First-principles data

NbTa₃Si₂ (Fmm2)
functional: r2SCAN+SOC
density of states within about 0.2 eV of the Fermi level: 0.461 states/eV per atom

Sc₂Si (P3̄m1)
functional: HISS
density of states within about 0.2 eV of the Fermi level: 0.531 states/eV per atom
mean Fermi velocity: 2.671 10⁵ m/s

MoSi2-type AlAu₂
functional: PBEsol
density of states within about 0.2 eV of the Fermi level: 0.235 states/eV per atom
mean Fermi velocity: 11.57 10⁵ m/s

PtAu₃ (C2/m), -2.4% (001) biaxial strain
functional: SG4
density of states within about 0.2 eV of the Fermi level: 0.380 states/eV per atom
mean Fermi velocity: 8.169 10⁵ m/s
energy relative to the unstrained cell: 7.808 meV/atom
mean in-plane stress, positive in tension: -3.427 GPa